DFT results

compound	system	method	remark	vacancy-hop activation energy relative to Zr self-diffusion (migration barrier difference minus binding energy) [eV]
Sn on Zr's site in amorphous Ni50Zr50	mean over sites	DFT-r2SCAN	this method missed its lab check; a learned potential made the glass; only 2 sites gave a value; sites were chosen for an easy hop of the host's atom	0.13